First-principles data

[r2SCAN] Sr₃SnO in P6₃/mmc: calculated density = 4.78 g/cm^3, E_compound − E_competing phases = 14 meV/atom, crystal binding energy relative to isolated atoms = 3.98 eV per atom [measured: Sr3SnO (perovskite type, Pm-3m): density = 4.78 g/cm³]
[r2SCAN] ThCoGe in P6₃/mmc: calculated density = 10.11 g/cm^3, E_compound − E_competing phases = 39 meV/atom, crystal binding energy relative to isolated atoms = 5.42 eV per atom, total density of states (TDOS) at EF = 0.62 per eV per atom
[r²SCAN+rVV10] KCuRh₂Se₄ in Cmcm: calculated density = 6.48 g/cm^3, crystal binding energy relative to isolated atoms = 3.86 eV per atom, total density of states (TDOS) at EF = 0.313 per eV per atom
[r²SCAN+rVV10] PdRuSbTe₃ in Pm: calculated density = 8.27 g/cm^3, E_compound − E_competing phases = 51 meV/atom, crystal binding energy relative to isolated atoms = 3.92 eV per atom, total density of states (TDOS) at EF = 0.46 per eV per atom
[r2SCAN] Ba₂LaC₁₀O₃ in Pmm2: calculated density = 4.23 g/cm^3, E_compound − E_competing phases = 7 meV/atom, crystal binding energy relative to isolated atoms = 6.91 eV per atom, total density of states (TDOS) at EF = 0.18 per eV per atom
[r2SCAN] TlPb₂BiTe₄ in P4/mmm: calculated density = 8.10 g/cm^3, crystal binding energy relative to isolated atoms = 2.74 eV per atom, total density of states (TDOS) at EF = 0.183 per eV per atom
[r2SCAN] Pt₅Ag₁₀Sn in R3̄m: calculated density = 13.51 g/cm^3, E_compound − E_competing phases = 47 meV/atom, crystal binding energy relative to isolated atoms = 3.83 eV per atom, total density of states (TDOS) at EF = 0.28 per eV per atom
[r2SCAN] BaCe₂O₄ in Cmcm: calculated density = 6.47 g/cm^3, E_compound − E_competing phases = 34 meV/atom, crystal binding energy relative to isolated atoms = 6.45 eV per atom, total density of states (TDOS) at EF = 0.31 per eV per atom
[r²SCAN+rVV10] Li3In2AlTe6 in I-42d: calculated density = 4.56 g/cm^3, E_compound − E_competing phases = 0 meV/atom, crystal binding energy relative to isolated atoms = 3.18 eV per atom
[r²SCAN+rVV10] O3-NaScO₂ in R3̄m: calculated density = 3.60 g/cm^3, E_compound − E_competing phases = -199 meV/atom, crystal binding energy relative to isolated atoms = 5.92 eV per atom
[r2SCAN] CaTi₂O₅ in Pnma: calculated density = 3.26 g/cm^3, E_compound − E_competing phases = 34 meV/atom, crystal binding energy relative to isolated atoms = 6.58 eV per atom
[r2SCAN] ordered K₀.₂₅Na₀.₇₅B₄P₅ in P4̄m2: calculated density = 2.71 g/cm^3, crystal binding energy relative to isolated atoms = 4.71 eV per atom
[r2SCAN] Na₃SrNb₄O₁₂ in P4₂mc: calculated density = 4.92 g/cm^3, E_compound − E_competing phases = -8 meV/atom, crystal binding energy relative to isolated atoms = 6.10 eV per atom, total density of states (TDOS) at EF = 0.17 per eV per atom
[r²SCAN+rVV10] MgSnN₂ in R3̄m: calculated density = 6.38 g/cm^3, E_compound − E_competing phases = 38 meV/atom, crystal binding energy relative to isolated atoms = 4.24 eV per atom
[r²SCAN+rVV10] TaS2 in P-3: calculated density = 6.88 g/cm^3, E_compound − E_competing phases = 13 meV/atom, crystal binding energy relative to isolated atoms = 6.03 eV per atom, total density of states (TDOS) at EF = 0.13 per eV per atom [measured: TaS2 (hexagonal): density = 6.86 g/cm³ (298 K); TaS2 (phase not stated): cohesive energy = 5.87 eV per atom]
[r²SCAN+rVV10] Ru₃Rh₃Pt₄Ge₂ in P3m1: calculated density = 14.94 g/cm^3, E_compound − E_competing phases = 209 meV/atom, crystal binding energy relative to isolated atoms = 5.87 eV per atom, total density of states (TDOS) at EF = 0.85 per eV per atom